## amorphous In-Zn oxide (In:Zn = 1:3), O atom (bonded to 1 In and 2 Zn; to 1 In and 3 Zn without the defect; 2.88 Å from the defect) at an O vacancy (charge +2; the missing O was bonded to 1 In and 3 Zn; nearest metals Zn at 2.2 Å, Zn at 2.2 Å, In at 2.6 Å, Zn at 2.6 Å and Zn at 3.5 Å)
HSE06 on r²SCAN geometries results
remark: such values missed their lab check; a learned potential made the glass; the sign means little, as η is near 1
¹⁷O QCC (C_Q): -4.12 MHz

## amorphous ternary oxide containing indium and gallium in a mole ratio of 1 to 2, O atom (bonded to 3 In and 1 Ga; 3.72 Å from the defect) at an O vacancy holding one H (charge +1; as H on metal; the missing O was bonded to 3 Ga; nearest metals Ga at 1.9 Å, Ga at 2.3 Å, Ga at 2.7 Å, Ga at 2.9 Å and Ga at 2.9 Å)
LAK on r²SCAN geometries results
remark: such values missed their lab check; a learned potential made the glass; the sign means little, as η is near 1
¹⁷O QCC (C_Q): 1.61 MHz

## amorphous In-Zn oxide (In:Zn = 2:1), O atom (neighbours In at 2.06 Å (which has 5 O), In at 2.12 Å (5 O), In at 2.20 Å (6 O); 2.85 Å from the defect) at interstitial H (charge -1; as H on metal; nearest metals In at 2.0 Å, In at 2.1 Å, In at 2.8 Å, In at 3.0 Å and Zn at 3.0 Å)
LAK on r²SCAN geometries results
remark: such values missed their lab check; a learned potential made the glass; usually not the lowest form at this charge; includes a lasting rearrangement of the glass
¹⁷O QCC (C_Q): 4.25 MHz
ηQ: 0.26

## glassy InGaZnO4, O atom (bonded to 1 In and 2 Ga; 3.38 Å from the defect) at an O vacancy (charge +2; the missing O was bonded to 2 Ga and 1 Zn; nearest metals Zn at 2.1 Å, Ga at 2.4 Å, Zn at 2.9 Å, Ga at 2.9 Å and In at 3.1 Å)
LAK on r²SCAN geometries results
remark: such values missed their lab check; a learned potential made the glass
¹⁷O QCC (C_Q): 5.10 MHz

## amorphous ternary oxide containing indium and gallium in a mole ratio of 2 to 1, O atom (bonded to 1 In and 2 Ga; 2.93 Å from the defect) at an O vacancy holding two H (charge +2; as one H on metal and a hydroxyl; the missing O was bonded to 4 In; nearest metals In at 2.1 Å, In at 2.2 Å, In at 2.5 Å, In at 2.6 Å and Ga at 3.6 Å)
LAK on r²SCAN geometries results
remark: such values missed their lab check; a learned potential made the glass
¹⁷O QCC (C_Q): 5.36 MHz

## a-InGaZnO (In:Ga:Zn = 2:1:3), O atom (bonded to 1 In, 1 Ga and 2 Zn; 2.81 Å from the defect) at an O vacancy (charge +2; the missing O was bonded to 2 In and 1 Zn; nearest metals In at 2.3 Å, In at 2.5 Å, Zn at 2.8 Å, Ga at 2.9 Å and Ga at 3.0 Å)
DFT-r2SCAN results
remark: such values missed their lab check; a learned potential made the glass
¹⁷O QCC (C_Q): -2.74 MHz
ηQ: 0.49

## amorphous In-Ga oxide (In:Ga = 1:5), O atom (bonded to 1 In and 2 Ga; 2.52 Å from the defect) at an O vacancy holding one H (charge -1; as H on metal; the missing O was bonded to 1 In and 2 Ga; nearest metals Ga at 1.3 Å, Ga at 1.8 Å, In at 2.4 Å, Ga at 3.1 Å and Ga at 3.6 Å)
HSE06 on r²SCAN geometries results
remark: such values missed their lab check; a learned potential made the glass; the structure isn't a minimum in HSE06; it may ionize in a larger cell; metals trap two of the electrons, and in HSE06 such forms are almost never as stable as charge +1
¹⁷O QCC (C_Q): 4.27 MHz

## a-InGaZnO (In:Ga:Zn = 2:1:2), O atom (bonded to 2 In and 2 Zn at 2.03 to 2.18 Å), defect-free, quenched sample 5
DFT-r2SCAN results
remark: such values missed their lab check; a learned potential made the glass
¹⁷O QCC (C_Q): -3.03 MHz
ηQ: 0.07